Simulation summary

| Formula | Case | Functional | Remark | Result |
|---|---|---|---|---|
| C at an interstitial site near the interface between (1-100)-oriented 4H-SiC and its SiO2 overlayer | 1.1 Å into the amorphous SiO2 from interface 1, bonded to 1 C + 1 O at charge +2, bonded to 1 O at charge -2, Fermi level at the VBM of 4H-SiC, against graphite | HSE06 | one site in one model; includes a wider rearrangement of the stack; its rebonding leaves an atom further out short of a bond; not checked against measurements | formation energy (charge +1) -0.27 eV; formation energy (charge 0) 1.23 eV; formation energy (charge -1) 4.00 eV; formation energy (charge -2) 7.48 eV |
| IrO(chd) adsorbed on Ir(100) | chd: 1,3-cyclohexadiene | RPBE//rev-vdW-DF2 | the same calculation in rev-vdW-DF2 missed its lab check | formation energy (against Ir(s), CH4(g), H2O(g) and H2(g)) 7.41 eV |